With DFT (r2SCAN), we obtain for platinum interstitial in amorphous Si₂N₂O (q = +1, average of the lowest-energy sites of the cells) (remark: this method missed its lab check; a learned potential made the glass; the guest binds to a flaw of the glass in some cells) a shortest Pt–X distance (X = any atom) of 2.01 angstrom.
With DFT (r2SCAN), we obtain for an interstitial Pt in OSG (SiCOH) (a quarter of bridging linkages CH₂) (q = 0, average of the lowest-energy sites of the cells) (remark: this method missed its lab check; the glass is a bond-switching model) a shortest Pt–X distance (X = any atom) of 2.00 angstrom.
Calculations on a single Pt impurity atom in fluorosilicate glass (FSG) (SiOF) with 7% F (q = +1, average of the lowest-energy sites of the cells) with DFT (r2SCAN) (remark: this method missed its lab check; the glass is a bond-switching model) yield a shortest Pt–X distance (X = any atom) of 2.11 angstrom.